DFT results

With MACE-MPA-0 (machine-learned potential), we obtain for Ge3 H3 Lu1 O6 (space group R3m, No. 160) (remark: doubtful: it relaxed to a cell whose proportions differ from the given one's by over 8%) a minimum optical phonon frequency ω_min at the Γ point (imaginary modes negative) of -115.6 cm-1.
Calculations on Cd1 O1 Zr3 (space group Cmcm, No. 63) with PET-MAD-S 1.6 (machine-learned potential) yield a minimum optical phonon frequency ω_min at the Γ point (imaginary modes negative) of 75.00 cm-1.
Calculations on Ag1 Pd6 Pt1 (space group P4/mmm, No. 123) with EAM (force field) yield a minimum optical phonon frequency ω_min at the Γ point (imaginary modes negative) of 86.20 cm-1.
Calculations on Co2 Fe2 Mn3 (space group R3m, No. 160) with MEAM (force field) yield a minimum optical phonon frequency ω_min at the Γ point (imaginary modes negative) of 45.83 cm-1.
With PET-OMat-S (machine-learned potential), we obtain for Fe2 Te1 (space group C2/m, No. 12) a minimum optical phonon frequency ω_min at the Γ point (imaginary modes negative) of 35.81 cm-1.
Calculations on In2 O1 Y4 (space group P21/m, No. 11) with MACE-MPA-0 (machine-learned potential) yield a minimum optical phonon frequency ω_min at the Γ point (imaginary modes negative) of 43.77 cm-1.
With PBEsol, we obtain for ordered Sc0.75In0.25N (space group Pm-3m, No. 221) ((001) in-plane biaxial strain of +2%) a minimum optical phonon frequency ω_min at the Γ point (imaginary modes negative) of 143.8 cm-1.
With PBEsol, we obtain for RbLaS2 (space group R-3m) (on the lattice of RbLaSe2) a minimum optical phonon frequency ω_min at the Γ point (imaginary modes negative) of 49.62 cm-1, a mean high-frequency relative permittivity of 4.595, a mean long-wavelength refractive index of 2.144 and a birefringence Δn (n_e − n_o) of -0.276.